Computed values

Calculations on the band of the bend of SiH bonded to three Si (2 modes per cell) at the reacting site before the step BH3(g) + H* → BH2* + H2(g) (at a surface Ge atom next to Si) on hydrogen-terminated Si(001) 2×1 surface (A$_{cell}$ = 2.4 nm²) with PBEsol (remark: not checked against measurements; rough, from few k-points) yield an absolute IR intensity A per cell (E ∥ surface, both directions summed) of 570 km/mol.

Calculations on the band of the scissor of NH2 bonded to Si (the lower in wavenumber of 2 such; 4 modes per cell) on NH$_{2}$-terminated α-cristobalite SiO$_{2}$(101) (4.9 NH$_{2}$/nm²) (A$_{cell}$ = 1.6 nm²) with PBEsol (remark: not checked against measurements; one of several forms of this termination; rough, from few k-points) yield an absolute IR intensity A per cell (E ∥ surface, both directions summed) of 31 km/mol.